{"compound": "CoI2", "space_group": "P-3m1", "system": "sheet, 1 layer", "method": "rev-vdW-DF2", "work function φ [eV]": 4.79}
{"compound": "cubic rubidium hexabromotellurate", "system": "cesium on the rubidium site, 1 of 8 replaced", "method": "AM05", "substitutional energy [eV]": -0.32}
{"compound": "copper(I) oxide (Cu₂O)", "space_group": "Pn3̄m", "measured": "band gap = 2.2 eV (direct)", "method": "HSE06", "calculated energy gap [eV]": 2.05}
{"compound": "CsMn2P2", "space_group": "I4/mmm", "system": "(101) surface, 3.6 Å film", "method": "revPBE", "work function φ [eV]": 3.53}
{"compound": "NiCo₃Si₈", "space_group": "Pmmm", "system": "copper on the cobalt site (site 1 of 2), 1 of 6 replaced", "method": "PBE", "lattice constant a [angstrom]": 3.819, "length of lattice vector b [angstrom]": 5.394, "unit cell dimension c [angstrom]": 7.614, "average distance from the dopant site to its 8 nearest neighbors [angstrom]": 2.396, "atomic volume change ΔΩ/Ω0 [%]": 1.346}
{"compound": "Mg4ZnO5", "system": "(100) film, about 13 Å thick ({211} on the underlying cubic axes), with Sn for the outermost Mg", "method": "HSE06@PBE", "calculated smallest valence-to-conduction band gap at the same k-point [eV]": 2.721}
{"compound": "In₃PAs₂", "space_group": "I4̄m2", "system": "at a (001) biaxial strain of -1.5%", "method": "PBEsol", "calculated E_gap (HOMO-LUMO) [eV]": 0.000}
{"compound": "SnVSe₄", "space_group": "P2/m", "system": "bromine on the selenium site (next to 2 Sn and 1 V), 25% Br substitution", "method": "HSE06", "remark": "doubtful", "net spin magnetisation per cell [Bohr magnetons]": 1.493, "max. atomic spin moment ms [Bohr magnetons]": 1.770}
{"compound": "CaF2", "space_group": "Pnma", "system": "(010) surface, 3.6 Å film", "method": "PBEsol", "mean NN distance [angstrom]": 2.224, "separation of the film's two opposite outermost atomic planes [angstrom]": 2.032, "min. internuclear distance [angstrom]": 2.224}
{"compound": "rock-salt cadmium oxide", "system": "phosphorus on the oxygen site, 1 of 16 replaced", "method": "PBEsol", "substitutional energy [eV]": 3.94}
{"compound": "Si₄GeC₃", "space_group": "P4̄3m", "system": "neutral germanium vacancy, 32-atom supercell", "method": "RPBE", "remark": "doubtful", "electronic DOS in a window of about ±0.4 eV centered on the Fermi energy [states/eV per atom]": 0.158}
{"compound": "α-PbO2-type tin dioxide(100) slab", "system": "4.7 Å slab", "method": "rigid-ion Morse (force field)", "surface formation energy [J/m²]": 2.62}
{"compound": "molybdenum ditelluride (MoTe₂)", "system": "antimony on the tellurium site in a sheet, 12.5% Sb substitution", "method": "revTPSS", "remark": "doubtful", "work function φ [eV]": 4.81}
{"compound": "PbPd₂Y₂", "space_group": "P4/mbm", "system": "neutral palladium-on-lead antisite, pure-element reservoirs, 30-atom supercell", "method": "r2SCAN", "defect formation energy [eV]": 0.38}
{"compound": "GaAl₂In₃Se₆", "system": "atomically thin sheet", "method": "r2SCAN", "Γ-point frequency of the computational cell's topmost phonon branch [cm⁻¹]": 365.9}
{"compound": "PtTeS", "system": "sheet", "method": "SevenNet-l3i5 (machine-learned potential)", "remark": "doubtful: the cell and its end members may not have kept one structure", "mixing energy relative to isostructural PtTe₂ and PtS₂ sheets [meV per atom]": 27.42}
{"compound": "Ga₂SbBi(112̄0) slab", "space_group": "R3m", "system": "6.7 Å slab", "method": "PET-OMat-S (machine-learned potential)", "surface formation energy [J/m²]": 0.37}
{"compound": "Si₄CGe₃", "space_group": "R3m", "method": "LDA", "electronic DOS in a window of about ±0.4 eV centered on the Fermi energy [states/eV per atom]": 0.095}
{"compound": "Sc₂BiSbSe₂Te₄", "system": "atomically thin sheet", "method": "PBE", "mixing energy relative to isostructural BiSb₃Se₂Te₄ and BiSc₃Se₂Te₄ sheets [meV per atom]": 4.861}
{"compound": "Ta3CN2", "space_group": "R32", "method": "rVV10", "formation energy [eV per atom]": -0.87}
{"compound": "lithium tetrafluoroaluminate (LiAlF₄)", "space_group": "P4̄3m", "system": "(110) slab, 8.8 Å slab", "method": "HSE06@PBE", "ionization potential (IP) [eV]": 11.49}
{"compound": "GeSi3", "space_group": "Cm", "system": "B substituting for Si (site 2 of 9), 11.1% B", "method": "PBEsol", "calculated E_gap (HOMO-LUMO) [eV]": 0.000}
{"compound": "Ba3CaBi4S8F4", "system": "sheet", "method": "HSE06@PBE", "calculated energy gap [eV]": 1.01}
{"compound": "Sn₂LaCa₃", "space_group": "P3̄m1", "method": "r2SCAN", "volume per atom [A^3/atom]": 30.9}